[DFT (PBEsol)] rock-salt CsBr (Fm-3m), (001) surface, 10.8 Å film: EA = 1.39 eV
[DFT (PBEsol)] CoNiSi4 (R-3m, No. 166): DOS within ~0.4 eV of EF = 0.192 states/eV per atom